We ran r²SCAN on an O atom (bonded to 3 In and 1 Zn at 2.11 to 2.20 Å) in a-In–Ga–Zn–O with cation ratio In:Ga:Zn = 1:2:1 (quenched structure 8, no defects) (remark: such values missed their lab check; a learned potential made the glass) and found that its ¹⁷O NMR quadrupolar coupling parameter C_Q is -1.92 MHz and its asymmetry η$_Q$ of the quadrupole coupling tensor is 0.83.
When the aqueous cleavage of the Si-Si bond of SiH(OH)2-SiH3 (a cluster model of silicon) by OH⁻ with N(CH3)4⁺ (3 further explicit waters, etchant at 1 mol/L, its parts already together, associative path) is calculated with r2SCAN-D4/SMD//B3LYP-D4 (remark: this method missed its lab check; rough, as its top isn't a saddle), the Gibbs free energy barrier at 25 °C (largest rise from the reactants or any preceding minimum) is 48.8 kJ mol⁻¹ and the per-bond log10 TST rate (rate in s⁻¹) for 1 M preassociated etchant at T = 25 °C is 4.3.
When Ru (space group Fm-3m) (under a constant hydrostatic pressure of 4 GPa, in tension along [111], other stresses relaxed, stress and strain counted from the hydrostatic state) is calculated with r²SCAN, the effective elastic modulus of the slowest sound wave at tensile strain ε = 2.5% is 118.1 GPa.
When the reaction Al(CH3)2* + CuI* → Al(CH3)2I* + Cu* on Al/Cu-terminated η2-CuAl(001) (axes b < c < a) is calculated with rev-vdW-DF2 (remark: this method puts whole depositions too far uphill), the ΔE of reaction with adsorbates at infinite separation is 0.25 eV.
When Ca-substituted wurtzite ZnS (41.7% cation-site substitution) (no applied stress, one SQS realization with cell contents Zn$_{28}$Ca$_{20}$S$_{48}$, uniformly poled (one domain)) is calculated with LDA (remark: not checked against measurements), the elastic constant C$_{11}$ is 56 GPa, the elastic constant C$_{12}$ is 40 GPa, the elastic constant C$_{13}$ is 38 GPa, the elastic constant C$_{33}$ is 56 GPa and the elastic constant C$_{44}$ is 17 GPa.
We ran transition-state theory on PBEsol with r2SCAN+rVV10's prefactor on a single N atom adsorbed on Al(100) (remark: the same calculation in r2SCAN+rVV10 missed its lab check on barriers) and found that its k$_{hop}$ per path along the easiest direction (T = 25 °C) is 160000 s⁻¹, its k$_{hop}$ per path along the easiest direction (T = 100 °C) is 6.3e+06 s⁻¹, its k$_{hop}$ per path along the easiest direction (T = 250 °C) is 4.3e+08 s⁻¹ and its k$_{hop}$ per path along the easiest direction (T = 400 °C) is 4.5e+09 s⁻¹.
When F migration by the interstitial mechanism in WC (space group P-6m2) (on the way F takes a site of C and pushes that atom out, in the slowest direction, within the (001) plane) is calculated with r2SCAN + harmonic transition-state theory (remark: not checked against measurements; a lower path may have been missed; most of the impurity would be trapped at vacancies, so a measured diffusivity would be lower), the base-10 logarithm of the diffusivity D (m²/s) at 100 °C is -54.7, the base-10 logarithm of the diffusivity D (m²/s) at 400 °C is -32.9, the base-10 logarithm of the diffusivity D (m²/s) at 800 °C is -22.7, the diffusion E$_a$ (local Arrhenius slope, 400 °C) is 3.63 eV and the log₁₀[D₀/(m² s⁻¹)] at 400 °C is -5.7.
When the reaction Ga-O + CH3OH → Ga-OCH3 + H-O of one molecule with one Ga-O bond in vitreous InGaZnO$_4$ (at one 1.86 Å bond picked as typical, with the attacked Ga bonded to 5 O, and the leaving O to 2 Ga, 1 In and 1 Zn at angles of 91°, 100° and 158° to the bond, with the molecule beside it, before it reacts) is calculated with r2SCAN+rVV10 (remark: a learned potential made the glass; other bonds change too), the d(Ga–O) between the attacked and leaving atoms is 2.03 Å, the distance between the attacked Ga and the O of the molecule is 2.26 Å, the internuclear distance r from the transferred H to the O of the attacking molecule is 1.03 Å and the distance between the leaving O and the transferred H is 3.41 Å.
We ran RPBE on rescaled rev-vdW-DF2 geometries on a substitutional In impurity at a lattice site 2.5 Å beneath the (111) surface of Mo (remark: the same calculation in rev-vdW-DF2 missed its lab check on pure metals) and found that its energy change on replacing one molybdenum atom with indium drawn from gaseous InH$_3$ less 3/2 H$_2$, the removed atom going to solid molybdenum is -0.04 eV and its impurity segregation energy, E(this site) − E(same site type 5.2 Å deep) is 0.11 eV.
We ran HSE06 on N on P's site next to a vacancy of P in zinc-blende GaP (space group F-43m) (charge 0, spin 1/2, about C1 symmetry, nucleus: N with 4 Ga at 2.03 to 2.06 Å, part of the defect, 2.06 Å from the atom with the most spin) (remark: this charge is never the stable one) and found that its local p-channel spin population (PAW-sphere projection) is 0.044 electrons.
When Sr on Ga's site in alpha-Ga2O3 (space group R-3c) (in the growth that favours it most, with chemical potentials relative to the elements of -5.75 eV for Sr and -3.53 eV for Ga) is calculated with r2SCAN with HSE06 band edges (remark: not converged with the cell's size; not checked against measurements), the defect formation energy at the valence band maximum (q = +3) is 2.51 eV, the defect formation energy at the valence band maximum (q = +1) is 3.76 eV, the defect formation energy at the valence band maximum (q = -1) is 5.86 eV and the defect formation energy at mid-gap is 3.54 eV.
We ran r2SCAN+rVV10 on an adsorbed Fe3 cluster on an α-cristobalite SiO$_2$(101) slab with areal densities of 2.4 nm⁻² for OSi(CH3)3 and 2.4 nm⁻² for OH (most stable of the structures adsorbed flat) (remark: may include a change of the surface itself; an atom lies within the surface) and found that its closest Fe···Fe contact within the cluster is 2.22 Å, its shortest distance to a surface H atom is 2.01 Å, its net atomic charge summed over the cluster, Bader method is 0.44 e, its total Hirshfeld spin moment of the cluster is 8.2 μB and its cluster–support adhesion energy, E$_{adh}$ (gas-phase cluster fixed in the adsorbed geometry as reference, positive for binding) is 1.13 eV.
When the homogeneous gas reaction in which RhH(PF$_3$)$_3$ oxidatively adds NH$_3$ to afford RhH$_2$(NH$_2$)(PF$_3$)$_3$ is calculated with ωB97X-D3(BJ), the Hirshfeld charge q_Rh in reactant 1 is -0.06 e, the R_N–H (reacting bond in reactant 2) is 1.01 Å, the Mayer bond order in reactant 2 of the N–H bond involved in the reaction is 1.00 and the Hirshfeld charge at the N center of the second reactant is -0.33 e.
We ran PBEsol at r2SCAN's lattice on the B-B pair (BMg–BMg) in B1 magnesium oxide (charge -1, C2v symmetry, local vibrational mode: the 2nd highest of 5, shared by the defect's B and B) (remark: its lab check passed, but had no case like this) and found that its harmonic wavenumber is 982 cm⁻¹.
When an ordered monolayer of the sulfonic acid C12H26O3S (R-SO3H → RSO3* + H*, R = dodecyl, H* on a surface anion) on bare RuO2(110) (3.4 molecules per nm², 2 per cell) is calculated with BEEF-vdW on rev-vdW-DF2 geometries (remark: this kind of calculation missed its lab check; r2SCAN+rVV10's magnetism here may be an artefact; such changes were mostly too negative; without spin, though the layer may be magnetic), the ΔΦ is 0.00 eV.
We ran PBEsol ΔSCF on r2SCAN geometries on the Y-Al pair (YHf–AlZr) in HZO (HfZrO$_4$) (space group #7) (polar orthorhombic phase, Hf and Zr in alternate (001) planes, charge -2, atom: O with 1 Al at 1.86 Å, 1 Zr at 2.09 Å and 1 Y at 2.30 Å, 1.9 Å from the defect) (remark: such values missed their lab check) and found that its O 1s BE shift referenced to the same crystallographic site in the pristine host is -0.69 eV and its O 1s core-level binding energy shift relative to the average over O sites in the perfect crystal is -0.91 eV.
When the H-Zn pair (H$_\text{i}$–Zn$_\text{Al}$) in α-alumina (charge -1, spin 1/2, about C3 symmetry, nucleus: Al with 6 O at 1.86 to 1.98 Å, 2.79 Å from the atom with the most spin, mean of 6 alike) is calculated with HSE06 (remark: this charge is never the stable one; the isotropic part lacks core polarization), the ²⁷Al principal hyperfine constant A$_{ii}$ (smallest in magnitude) is -1.73 MHz, the principal ²⁷Al hyperfine coupling of second-largest magnitude is -3.53 MHz and the largest-magnitude principal component of A(²⁷Al) is -3.80 MHz.
We ran PBEsol on HSE06 geometries on Ga on Si's site next to interstitial Ni in diamond cubic Si (space group Fd-3m) (charge 0, spin 1/2, about Cs symmetry, nucleus: Si with 4 Si at 2.34 to 2.46 Å and 1 Ni at 2.36 Å, 2.36 Å from the atom with the most spin, mean of 2 alike) (remark: the isotropic part lacks core polarization) and found that its Fermi-contact hyperfine coupling a for silicon-29 is 4.82 MHz and its ²⁹Si anisotropic HFCC A$_{aniso}$ (A∥ = A$_{iso}$ + 2A_aniso) is 0.85 MHz.
When an O atom (neighbours Ga at 1.83 Å (which has 4 O), Zn at 1.86 Å (4 O), In at 2.17 Å (6 O); 2.95 Å from the defect) at an O vacancy (charge 0; the missing O was bonded to 2 In and 1 Zn; nearest metals In at 1.6 Å, In at 2.3 Å, Ga at 2.8 Å, Zn at 2.9 Å and Ga at 3.4 Å) in a-In–Ga–Zn–O with cation ratio In:Ga:Zn = 3:2:1 is calculated with LAK with a full core hole on r2SCAN geometries (remark: such values missed their lab check; a learned potential made the glass), the O K-edge XAS onset shift vs. the same atom in the defect-free structure is 0.06 eV and the O K-edge XANES centroid shift (same atom, with defect minus without) is 0.18 eV.
When the reaction Ni(dmap)2* → Ni(CH3N(CH3)CH2C(CH3)O)(dmap)* + H* on Ni/Si-terminated NiSi(111) precovered with 7.8 Ni per nm² (1.54 nm² cell, dmap: 1-dimethylamino-2-propoxide) is calculated with harmonic transition-state theory on rev-vdW-DF2 (remark: this method missed its lab check on clean surfaces' barriers; the barrier may be too high, as the path starts above the reactants' lowest state; may be too fast, as any rise to the separated fragments isn't counted), the decadic logarithm of the forward rate coefficient in s⁻¹ at 200 °C is 1.6, the decadic logarithm of the forward rate coefficient in s⁻¹ at 300 °C is 3.6, the decadic logarithm of the forward rate coefficient in s⁻¹ at 400 °C is 5.1 and the log10 of the reactive sticking probability at 300 °C is 0.0.
We ran binary-encounter-Bethe (BEB) theory on G0W0 levels//ωB97X-D3(BJ) on gaseous HfCl4(AsH3) (name: (arsine)tetrachlorohafnium) (remark: not checked against measurements) and found that its total ionisation cross section σ$_{ion}$ for 100 eV electrons is 21.7 Å², its total ionisation cross section σ$_{ion}$ for 200 eV electrons is 16.5 Å², its total ionisation cross section σ$_{ion}$ for 500 eV electrons is 9.40 Å² and its total ionisation cross section σ$_{ion}$ for 1000 eV electrons is 5.62 Å².
When a single Ir adatom on Cu(110) with both in-plane lattice constants reduced by 3% is calculated with transition-state theory on r2SCAN+rVV10 (remark: not checked against measurements; the adatom is metastable, as it's lower once it enters or rearranges the surface; the adatom is partly embedded, or the surface buckles under it; the prefactor is assumed, and may be tenfold off), the exchange rate per path with a surface atom at 25 °C is 5e+10 s⁻¹ and the exchange rate per path with a surface atom at 100 °C is 1.2e+11 s⁻¹.
When one impact of a neutral 25 eV Xe atom on clean (110) surface of tungsten (normal incidence, impact line 0.87 Å from a top W atom and 0.84 Å from another W atom 2.1 Å below the top, slab at 0 K, at peak force on the projectile) is calculated with PBEsol on r2SCAN geometries (remark: not checked against measurements; one trajectory, not a mean), the relative potential energy (reference: substrate at rest, projectile far from the surface) is 12.32 eV.
When wurtzite AlN with Li on 12.5% of the cation sites and Hf on 25% of the cation sites (stress-free, one quasi-random Al30Hf12Li6N48 cell, uniform polarization reversal through the layered hexagonal structure) is calculated with r²SCAN (remark: not checked against measurements), the polarisation switching barrier is 47.4 meV per formula unit, the E$_{reversed}$ − E$_{initial}$ (dopants fixed in place) is 0.0 meV per formula unit and the spontaneous polarization P$_s$ (half the switched charge along c) is 103.0 μC cm⁻².